[PET-OMAD-S (machine-learned potential)] VMo in P4/nmm, 4 + 4 superlattice: volume = 14.2 Å³ per atom
[HSE06] Ba2Rh2Zn in R-3m (remark: doubtful): density of states within about 0.2 eV of the Fermi level = 0.441 states/eV per atom
[PET-OMat-S (machine-learned potential)] CuHgAl4 in P4/mmm (remark: doubtful: the cell and its end members may not have kept one structure): energy of mixing from HgAl2 and CuAl2 in the Fm-3m structure = -13.24 meV/atom
[SevenNet-l3i5+D3(BJ) (machine-learned potential)] SrPtAs₂O₈ in C2/m: bulk modulus = 65 GPa